At the HSE06 hybrid DFT level, sodium vanadium oxide (Na4VO4) (space group P-1) shows a calculated electronic band gap of 2.20 eV. At the r2SCAN meta-GGA level, calcium silver iridium fluoride (CaAg2IrF8) (space group P2/m) shows a plasma energy ħω_p of 1.11 eV, a vF,rms of 1.43 ×10⁵ m/s, a product of electrical resistivity ρ and carrier mean free path λ of 60.5 ×10⁻¹⁶ Ω m², a minimum plasma frequency of 0.78 eV, a largest principal plasma frequency of 1.54 eV and a ρλ product along the best axis of 32.8 ×10⁻¹⁶ Ω m². According to r²SCAN+rVV10, cesium rubidium neptunium selenide (Cs3RbNp2Se6) (space group C2/m) has an electron effective mass along the a axis of 32 mₑ. At the r2SCAN meta-GGA level, intermetallic Zr5NbFe4 (space group P4/mmm) shows a closest Zr–Fe contact distance of 2.75 Å and a closest Zr–Nb contact distance of 3.02 Å. According to r²SCAN+U, magnesium scandium vanadium oxide (MgSc2VO6) (space group P1) has a net magnetization of 0.11 T. At the r²SCAN+rVV10 level, C8H5NO3 (space group P21/c) shows a nitrogen electric field gradient (Vzz) of 11.5 ×10²¹ V/m², a N quadrupolar asymmetry parameter ηQ of 0.82, a N NQCC (absolute value) of 5.69 MHz and a highest NQR transition frequency for N of 5.44 MHz. At the r2SCAN meta-GGA level, Zr2Ti3Sn4 (space group P21/c) shows a shear modulus of elasticity of 62.5 GPa, an E-modulus of 158 GPa, a lateral contraction ratio ν of 0.27, a mass per unit volume of 7.16 g cm⁻³, a B of 113 GPa and a universal anisotropy index (5G_V/GR + KV/KR − 6) of 0.14. According to r2SCAN meta-GGA, barium tin oxide (Ba4Sn3O10) (space group Cmce) has a shear modulus of elasticity of 38.2 GPa, an E-modulus of 100 GPa, a lateral contraction ratio ν of 0.31, a mass per unit volume of 6.37 g cm⁻³, a B of 87.4 GPa and a universal anisotropy index (5G_V/GR + KV/KR − 6) of 0.33. According to r²SCAN+rVV10, C8H8Br2O (space group P2_1) has an electron effective mass m* of 5.30 mₑ. At the r²SCAN+U level, RbCrW2O8 (space group P-3m1) shows a closest W–O contact distance of 1.74 Å, a closest Cr–O contact distance of 1.96 Å and a closest Rb–O contact distance of 3.01 Å. According to r2SCAN meta-GGA, BaHgF6 (space group R-3m) has an electron effective mass in the ab plane of 10 mₑ and an electron mass parallel to the c-axis of 16 mₑ. At the r2SCAN meta-GGA level, sodium yttrium scandium oxide (Na4Y3ScO8) (space group R-3m) shows an enthalpy of formation of -3.04 eV/atom. According to r2SCAN meta-GGA, calcium palladium phosphide (CaPd4P2) (space group P4_2/mnm) has a reflectance at 450 nm of 48 %, a reflectance at 550 nm of 55 %, a reflectance at 633 nm of 58 % and a reflectance at 650 nm of 59 %. According to r²SCAN shifted to the HSE06 gap, calcium lutetium bismuth oxide (Ca2LuBiO6) (space group P2_1/c) has a n (λ = 589 nm, E nearly ⊥ ab) of 2.06, a refractive index at 589 nm for light polarized at 6° to a of 2.08 and a nb(589 nm) of 2.08. According to r2SCAN meta-GGA, intermetallic LuGa (space group Cmcm) has a N(EF) of 0.54 per eV per atom. According to r²SCAN+rVV10, rubidium europium magnesium antimonide (Rb2EuMgSb2) (space group P-4m2) has an enthalpy of formation of -0.82 eV/atom. At the r2SCAN meta-GGA level, intermetallic YFe4Ni8 (space group I4/mmm) shows a μ_Y of -0.17 μB and a μ_Fe of 2.87 μB. At the r2SCAN meta-GGA level, intermetallic BaLa2Rh9 (space group R-3m) shows a Rh 4d orbital occupancy per atom of 8.3 and an occupied Rh 4d band center relative to the Fermi level of -2.31 eV. According to r2SCAN meta-GGA, Cu4Al3 (space group R-3) has an average Cu Bader charge of -1.17 e and an average Al Bader charge of 1.57 e. According to r2SCAN meta-GGA, lithium ruthenium arsenide (LiRuAs) (space group P4/nmm) has an absorptive part of the interband relative permittivity at 0.5 eV of 7.5, an absorptive part of the interband relative permittivity at 0.75 eV of 8.3, an absorptive part of the interband relative permittivity at 1 eV of 8.6, an absorptive part of the interband relative permittivity at 1.25 eV of 9.0, an absorptive part of the interband relative permittivity at 1.5 eV of 7.0 and an absorptive part of the interband relative permittivity at 2 eV of 17. According to r²SCAN+U shifted to the HSE06 gap, cerium mercury cobalt fluoride (CeHg2Co3F12) (space group C2/m) has a long-wavelength refractive index of 1.72, an electronic contribution to the dielectric constant of 2.97, an index of refraction at 589 nm of 1.91, a birefringence in the long-wavelength limit of 0.272, a birefringence at a wavelength of 589 nm of 0.819 and an energy at which direct absorption first reaches 1 per micrometre of 1.67 eV. According to r²SCAN+U+rVV10, NaCaTiCl6 (space group C2/c) has an electron effective mass m* of 12.00 mₑ. At the r²SCAN+U+rVV10 level, CoI2·2H2O (space group P-1) shows an electron effective mass m* of 22.00 mₑ. At the r2SCAN meta-GGA level, intermetallic CaY2MgAu4 (space group R-3m) shows a stiffness coefficient c11 of 121 GPa, a stiffness coefficient c12 of 65.5 GPa, a stiffness coefficient c13 of 60.7 GPa, a stiffness coefficient c33 of 125 GPa, a stiffness coefficient c44 of 15.9 GPa and a stiffness coefficient c14 of 3.5 GPa. According to r2SCAN meta-GGA, intermetallic CaMg2Pt2 (space group P4/mbm) has a N(EF) of 0.35 per eV per atom. According to r2SCAN meta-GGA, intermetallic TaV (space group Cmcm) has a reflectance at 450 nm of 62 %, a reflectance at 550 nm of 64 %, a reflectance at 633 nm of 62 % and a reflectance at 650 nm of 61 %. According to r2SCAN meta-GGA, intermetallic ScCu5Al7 (space group Imm2) has a stiffness coefficient c44 of 81.1 GPa, a stiffness coefficient c55 of 76.5 GPa and a stiffness coefficient c66 of 76.2 GPa. According to r2SCAN meta-GGA, intermetallic Ca3Cu11 (space group Immm) has a real permittivity ε′ at 633 nm of -9.8 and an ε2 at 633 nm of 9.5. According to r2SCAN meta-GGA, calcium palladium germanide (CaPdGe) (space group Pnma) has an enthalpy of formation of -0.81 eV/atom. According to r2SCAN meta-GGA, intermetallic YMg3 (space group Pm-3m) has a plasma energy ħω_p of 3.44 eV, a vF,rms of 3.30 ×10⁵ m/s and a product of electrical resistivity ρ and carrier mean free path λ of 16.5 ×10⁻¹⁶ Ω m². At the r2SCAN meta-GGA level, europium aluminum titanium oxide (Eu2AlTiO6) (space group P2_1/c) shows an enthalpy of formation of -3.44 eV/atom. At the r2SCAN meta-GGA level, yttrium manganese sulfide (YMn2S4) (space group P-1) shows an average volume per atom of 21.7 Å3/atom.